Simulation summary

At the PBE level, CoNi3Si8 in C2/m ([010]–[100] shear strain: +3.6%) shows a density of states within about 0.4 eV of the Fermi level of 0.219 states/eV per atom, an energy relative to the unstrained cell of 2.630 meV/atom and a shear stress of 1.727 GPa.
According to PBEsol, Fe3Co2Pt in P4/mmm (-0.75% (001) biaxial strain) has a density of states within about 0.4 eV of the Fermi level of 1.020 states/eV per atom, a spin polarisation near the Fermi level of -46.42 %, a largest spin moment on one atom of 2.710 μB and a mean in-plane stress, positive in tension of -0.651 GPa.
At the LDA level, cubic palladium disulfide shows a density of states within about 0.4 eV of the Fermi level of 0.549 states/eV per atom.
At the PBEsol level, elemental bismuth in Pmma (remark: doubtful) shows a density of states within about 0.4 eV of the Fermi level of 0.545 states/eV per atom.
At the PBE level, Ti4Co7Ge6 in Im-3m (remark: doubtful) shows a density of states within about 0.4 eV of the Fermi level of 0.611 states/eV per atom.
At the LDA level, ZrPt3Se8 in P2/m (-0.8% (001) biaxial strain) shows a density of states within about 0.4 eV of the Fermi level of 0.278 states/eV per atom.
According to PBE, L12 Fe3Pd (moments aligned ferromagnetically) has a density of states within about 0.4 eV of the Fermi level of 1.078 states/eV per atom, a spin polarisation near the Fermi level of -67.26 % and a largest spin moment on one atom of 2.741 μB.
At the r2SCAN level, Te2MoSe9 in Cmmm shows a density of states within about 0.4 eV of the Fermi level of 1.004 states/eV per atom.
According to PBEsol, IrCo in R-3m (+2.4% [0001] uniaxial strain, lateral dimensions fixed) has a density of states within about 0.4 eV of the Fermi level of 1.252 states/eV per atom, a largest spin moment on one atom of 1.685 μB, an energy relative to the unstrained cell of 11.28 meV/atom and a uniaxial stress, positive in tension of 12.44 GPa.
According to PBEsol, HfVO4 in P21/c (ε_[010] = -0.8%, uniaxial) has a density of states within about 0.4 eV of the Fermi level of 0.419 states/eV per atom, a largest spin moment on one atom of 0.987 μB, an energy relative to the unstrained cell of 0.353 meV/atom and a uniaxial stress, positive in tension of -1.190 GPa.
According to LDA, Al2B4N5As in P3m1 has a density of states within about 0.4 eV of the Fermi level of 0.152 states/eV per atom.
At the PW91 level, SnGeSe4 in P21/c (ε_[010] = +0.8%, uniaxial) (remark: doubtful) shows a density of states within about 0.4 eV of the Fermi level of 0.211 states/eV per atom.
At the LAK level, WTiRu2O8 in P2/m shows a density of states within about 0.4 eV of the Fermi level of 0.481 states/eV per atom.
According to PBE+D3(BJ), W3SnSSe7 in P3m1 (-1.6% (0001) biaxial strain) has a density of states within about 0.4 eV of the Fermi level of 0.170 states/eV per atom, an energy relative to the unstrained cell of 7.019 meV/atom and a mean in-plane stress, positive in tension of -3.485 GPa.
At the AM05 level, CdCrSSe in R3m shows a density of states within about 0.4 eV of the Fermi level of 0.325 states/eV per atom and a largest spin moment on one atom of 3.251 μB.
According to GFN1-xTB (tight binding), Mo3ReS8 in Pmm2 (+1% [001] uniaxial strain, lateral dimensions fixed) (remark: doubtful: it relaxed to a cell whose proportions differ from the given one's by over 8%) has a density of states within about 0.4 eV of the Fermi level of 0.233 states/eV per atom, an energy relative to the unstrained cell of 0.637 meV/atom and a uniaxial stress, positive in tension of 1.242 GPa.
According to LDA, LiMn2S4 in Fd-3m (remark: doubtful) has a density of states within about 0.4 eV of the Fermi level of 0.457 states/eV per atom and a spin polarisation near the Fermi level of -81.55 %.
At the PBE level, WNbSe4 in P-3m1 shows a density of states within about 0.4 eV of the Fermi level of 0.386 states/eV per atom.
According to WC, PdRu5GeSi5 in P4mm has a density of states within about 0.4 eV of the Fermi level of 0.556 states/eV per atom.
According to r2SCAN, TaVNbCN2 in Amm2 ((010) plane strained biaxially by +3%, remaining dimensions unchanged) has a density of states within about 0.4 eV of the Fermi level of 0.294 states/eV per atom, an energy relative to the unstrained cell of 38.65 meV/atom and a mean in-plane stress, positive in tension of 17.97 GPa.
At the PBE+D3(BJ) level, W2Zr2S3Se5 in P3m1 shows a density of states within about 0.4 eV of the Fermi level of 0.222 states/eV per atom.
According to PBE, dipalladium silicide in Pnma has a density of states within about 0.4 eV of the Fermi level of 0.197 states/eV per atom.
According to WC, Ti4PtAl7 in Pmmm has a density of states within about 0.4 eV of the Fermi level of 0.573 states/eV per atom.
According to PBEsol, selenospinel CuRh2Se4 (-0.5% (110) biaxial strain) (remark: doubtful: the average over energy may be far from the value at the Fermi level itself, and can even change the other way) has a density of states within about 0.4 eV of the Fermi level of 0.436 states/eV per atom.
At the PBE level, Si7Ge3Sn4 in R3m (at 3 gigapascals) shows a density of states within about 0.4 eV of the Fermi level of 0.127 states/eV per atom.
At the vdW-DF2 level, WHf3Se2Te6 in P3m1 shows a density of states within about 0.4 eV of the Fermi level of 0.362 states/eV per atom.
At the vdW-DF-cx level, ZrTiSi4 in C2/m (+0.8% (100) biaxial strain) shows a density of states within about 0.4 eV of the Fermi level of 0.273 states/eV per atom.
At the PBEsol level, ZrTaNbN3 in C2/c (+1% uniaxial strain along [001]) shows a density of states within about 0.4 eV of the Fermi level of 0.349 states/eV per atom.
At the rSCAN level, SnSi2CGe2 in P3m1 (ε_[0001] = -3%, uniaxial) (remark: doubtful) shows a density of states within about 0.4 eV of the Fermi level of 0.082 states/eV per atom.
According to PBEsol, ZnMn2Te4 in Fd-3m has a density of states within about 0.4 eV of the Fermi level of 0.492 states/eV per atom, a spin polarisation near the Fermi level of 38.00 % and a largest spin moment on one atom of 3.673 μB.
At the PBE level, pyrite-type osmium(IV) sulfide (remark: doubtful) shows a density of states within about 0.4 eV of the Fermi level of 0.062 states/eV per atom.
At the PBE+D3(BJ) level, HfMoSe4 in P-3m1 (-0.75% (0001) biaxial strain) shows a density of states within about 0.4 eV of the Fermi level of 0.201 states/eV per atom, an energy relative to the unstrained cell of 1.606 meV/atom and a mean in-plane stress, positive in tension of -1.427 GPa.